Q: What does optB88-vdW//rev-vdW-DF2 give for protonation of adsorbed acac by N2H4* to form Hacac* and NH2NH* on Mo(110) (Hacac: acetylacetone (enol), acac: acetylacetonate) (remark: not checked against measurements)?
A: The reaction energy at infinite separation of the adsorbed species is 0.11 eV.

Q: What does rev-vdW-DF2//r2SCAN+rVV10 give for the reaction CoCp2 → Co(C5H5)* + C5H5* (CoCp2 = bis(cyclopentadienyl)cobalt) on bare (111) face of copper (supercell area of 0.88 nm²) (remark: not checked against measurements)?
A: The final-state energy with products adsorbed, relative to reactants at infinite separation is -1.10 eV.

Task: estimate the r2SCAN+rVV10//rev-vdW-DF2 result for the reaction CNH* → NH* + C* on Si-terminated hexagonal MoSi2(10-11) (remark: not checked against measurements).
Answer: reaction energy at infinite separation of the adsorbed species -0.60 eV

Task: estimate the RPBE//r2SCAN+rVV10 result for the reaction NH2* + H* → NH3(g) (recombinative desorption) at two neighbouring top atoms (Al-NH2 and Al-H) on otherwise H-covered AlN(0001) (H on three top atoms in four, 1.00 nm² cell) (remark: not checked against measurements; the path was followed in a higher electronic state; the surface rearranged as it relaxed).
Answer: reaction energy (to the adsorbed products, before desorption) 1.71 eV and desorption energy of the gas-phase product 1.60 eV